DFT results

bare Al(111) slab, surface Al atom (bonded to 9 Al, and to Cl of the adsorbate; 0.2 Å above the adsorbate-free surface's top heavy atom) beside reacted SiHCl3 (split into Cl2HSi (on Al) and Cl (on Al)), coverage 0.91 per nm² | r2SCAN+rVV10 (remark: other products may be lower) | shortest bond length Al-Al 2.78 Å | longest bond length Al-Al 2.94 Å | bond length Al-Cl (to the adsorbate) 2.60 Å